Relaxed structures from a DFT study of an N vacancy near the interface of SiO2 on GaN(1-100)

They can include metastable forms and reference structures, such as a clean host or a free molecule. Learned potentials proposed many of the starting structures, and made any amorphous part.

A reaction's end (Ga80H5N79O70Si35, charge +2), relaxed in HSE06:
269
Lattice="12.7344 0 0 0 10.3688 0 -0.7418 0.9081 25.2844" pbc="T T T"
N 10.883 4.685 0.407
Ga 10.895 2.714 0.575
N 4.565 4.817 0.626
Ga 10.92 7.923 0.618
Ga 1.385 8.027 0.581
N 10.843 9.874 0.636
N 1.454 10.015 0.596
Ga 1.397 2.776 0.667
N 7.707 4.592 0.691
N 1.388 4.728 0.655
Ga 7.729 8.004 0.666
Ga 4.585 2.861 0.788
Ga 4.541 8.04 0.789
N 4.612 9.992 0.827
Ga 7.723 2.68 0.922
N 7.69 9.97 0.898
Ga 12.468 5.407 1.429
Ga 12.51 0.225 1.464
Ga 9.329 5.347 1.516
N 12.503 2.172 1.562
Ga 6.167 5.408 1.624
Ga 2.961 5.462 1.567
N 9.334 7.296 1.611
N 12.534 7.358 1.562
Ga 9.339 0.199 1.699
Ga 2.976 0.263 1.673
N 9.396 2.142 1.717
N 2.972 2.213 1.677
N 2.905 7.402 1.667
N 6.157 7.352 1.667
Ga 6.14 0.252 1.82
N 6.106 2.189 1.825
N 12.49 4.768 3.328
Ga 12.501 2.805 3.388
N 2.962 4.793 3.425
N 9.339 4.765 3.409
Ga 9.325 7.965 3.426
Ga 12.51 7.999 3.368
N 12.515 9.96 3.365
Ga 2.96 2.834 3.483
Ga 9.359 2.812 3.499
N 6.153 4.788 3.48
Ga 2.93 8.009 3.479
Ga 6.16 7.987 3.485
N 9.344 9.92 3.519
N 2.954 9.963 3.499
Ga 6.145 2.839 3.587
N 6.142 9.935 3.607
Ga 1.34 0.228 4.346
Ga 10.955 0.223 4.349
Ga 1.334 5.407 4.286
Ga 10.936 5.404 4.308
Ga 4.531 0.235 4.436
Ga 7.762 0.223 4.437
N 1.346 2.181 4.371
N 4.53 2.184 4.448
N 7.769 2.181 4.446
N 10.954 2.177 4.408
Ga 4.549 5.422 4.364
Ga 7.762 5.412 4.371
N 1.312 7.36 4.379
N 4.541 7.37 4.387
N 7.757 7.36 4.418
N 10.947 7.357 4.364
Ga 1.349 2.797 6.194
Ga 10.931 2.829 6.22
N 1.34 4.764 6.157
N 4.575 4.764 6.211
N 7.762 4.792 6.23
N 10.938 4.809 6.191
Ga 1.235 7.991 6.185
Ga 4.585 8.024 6.187
Ga 7.749 8.012 6.241
Ga 10.887 8.031 6.151
N 1.341 9.941 6.225
N 10.95 9.956 6.223
Ga 4.559 2.811 6.253
Ga 7.762 2.834 6.256
N 4.535 9.96 6.278
N 7.756 9.96 6.276
N 2.908 7.284 6.924
N 2.94 2.181 7.149
Ga 2.953 5.325 7.059
Ga 6.161 5.426 7.139
Ga 9.35 5.423 7.148
Ga 12.524 5.388 7.112
N 6.163 2.198 7.168
N 9.356 2.205 7.18
N 12.508 2.199 7.16
N 6.132 7.384 7.173
N 9.386 7.381 7.159
Ga 2.938 10.585 7.156
Ga 6.15 10.614 7.155
Ga 9.351 10.618 7.155
Ga 12.515 10.618 7.151
H 2.883 7.47 7.912
N 2.954 4.835 8.938
Ga -0.234 2.868 8.974
Ga 2.963 2.857 8.961
Ga 6.174 2.87 8.986
Ga 9.34 2.854 9.018
N 6.167 4.825 8.99
N 9.357 4.807 8.995
N -0.213 4.856 8.97
Ga 6.15 8.046 9.007
Ga 9.371 8.042 8.987
N -0.2 9.993 8.996
N 2.953 10.044 9.042
N 6.144 9.99 8.986
N 9.357 9.992 8.99
Ga -0.16 8.093 9.194
Ga 2.972 8.285 9.655
N 1.361 2.241 9.867
N 4.569 2.239 9.872
N 7.742 2.234 9.95
N 10.938 2.231 9.939
Ga 7.769 5.427 9.94
Ga 1.388 5.466 9.911
Ga 4.555 5.452 9.877
N 7.769 7.384 9.863
N 10.967 7.393 9.949
Ga 7.742 10.648 9.88
Ga 10.928 10.643 9.923
Ga 4.6 10.675 9.931
Ga 10.924 5.432 9.955
N 4.574 7.415 10.046
Ga 1.35 10.676 9.972
N 1.386 7.421 10.158
Ga 1.377 2.909 11.664
Ga 4.558 2.882 11.686
N 4.559 4.837 11.681
N 1.366 4.867 11.718
Ga 7.785 8.056 11.659
N 4.533 9.978 11.731
N 7.724 10 11.674
N 10.956 9.975 11.73
Ga 7.717 2.855 11.818
Ga 10.944 2.874 11.789
N 7.792 4.797 11.794
N 10.912 4.823 11.799
Ga 10.957 8.029 11.811
N 1.392 9.953 11.773
Ga 4.628 8.051 11.967
Ga 1.399 8.058 12.208
N 2.952 2.254 12.522
N -0.161 2.17 12.614
N 9.341 2.17 12.639
N 6.284 7.34 12.643
Ga 9.325 10.608 12.602
N 6.093 2.161 12.722
Ga 2.99 5.433 12.674
Ga 6.158 5.387 12.664
N 9.326 7.442 12.664
Ga -0.21 10.58 12.72
Ga 6.15 10.574 12.685
Ga 2.972 10.656 12.741
Ga -0.216 5.381 12.767
Ga 9.342 5.456 12.829
N -0.258 7.332 12.948
N 3.106 7.393 13.146
H 9.368 2.44 13.623
Si 2.893 2.881 14.178
O 5.977 4.418 14.179
O 2.873 4.464 14.16
O 6.083 9.54 14.182
O 9.156 9.797 14.187
H 2.898 10.273 14.211
Si 0.036 2.771 14.262
Si 5.759 2.849 14.343
O -0.184 4.35 14.253
Si 6.387 7.978 14.296
Si 9.218 8.208 14.279
O -0.19 9.611 14.266
O 9.457 5.049 14.591
Si 12.144 8.091 14.567
O 1.51 2.304 14.777
O 4.272 2.364 14.814
O 7.841 7.626 14.921
O 11.652 1.918 15.041
O 5.221 7.081 14.957
Si 3.647 7.49 14.951
O 10.599 7.792 14.966
O 6.67 2.151 15.432
O 3.705 8.93 15.707
O 0.161 7.387 15.787
O 2.854 6.448 15.873
Si 9.352 4.705 16.167
O 7.89 4.129 16.499
Si 11.355 2.278 16.594
O 10.372 3.524 16.565
Si 7.271 2.693 16.833
O 8.25 1.47 17.126
O 0.019 2.707 17.255
O 9.615 5.865 17.25
Si 3.893 9.177 17.324
O 10.765 1.009 17.384
Si 0.094 7.587 17.417
Si 2.785 6.416 17.513
O 0.394 9.162 17.599
O 2.782 10.301 17.66
O 1.244 6.585 17.956
O 3.626 7.716 17.979
O 5.282 9.637 18.027
O 6.301 2.937 18.076
Si 9.357 1.055 18.185
O 3.426 5.099 18.173
O 11.471 7.282 18.203
Si 1.432 9.995 18.502
Si 10.108 6.53 18.634
Si 0.425 2.509 18.808
O 9.019 10.002 18.781
O 0.803 0.973 19.074
O 1.638 3.472 19.095
O 8.926 7.498 19.14
O 9.418 2.212 19.312
Si 3.101 4.013 19.343
O 4.144 2.796 19.367
Si 5.726 2.551 19.527
Si 5.628 9.845 19.628
O 11.939 2.941 19.748
O 1.838 9.013 19.689
Si 8.548 8.892 19.837
O 6.033 1.016 19.867
O 10.423 5.587 19.932
O 6.939 8.979 20.057
Si 10.593 2.38 20.416
O 4.313 9.542 20.543
O 6.368 3.421 20.736
O 3.13 4.652 20.815
Si 2.914 8.762 20.844
O 3.289 7.213 20.905
O 10.903 0.903 20.954
O 8.154 5.318 21.157
O 5.47 5.826 21.227
O 9.424 9.095 21.2
Si 9.751 5.057 21.314
O 10.073 3.477 21.473
Si 6.677 4.786 21.533
Si 3.871 5.873 21.519
O 12.053 8.969 21.768
Si 10.714 9.9 21.778
O 2.06 9.129 22.154
O 10.333 5.734 22.704
Si 0.576 9.264 22.779
O 3.48 5.777 23.102
O 0.305 10.847 23.116
O 6.688 4.673 23.161
O 10.519 10.403 23.299
O 2.622 0.869 23.849
O 8.205 11.023 23.824
O 5.419 11.047 23.892
O 8.261 6.6 23.958
Si 9.866 6.445 24.083
O 0.538 8.402 24.144
Si 1.089 1.268 24.247
Si 6.89 5.844 24.24
O 5.621 6.813 24.151
Si 9.738 1.018 24.267
O 10.084 2.579 24.361
O 0.779 2.828 24.361
Si 4.029 6.604 24.357
O 10.44 7.896 24.36
H 7.045 8.723 24.438
Si 6.853 1.152 24.532
Si 4.023 1.282 24.493
O 4.071 2.872 24.543
O 3.455 8.075 24.525
O 6.944 2.723 24.652
H 0.682 5.969 24.973
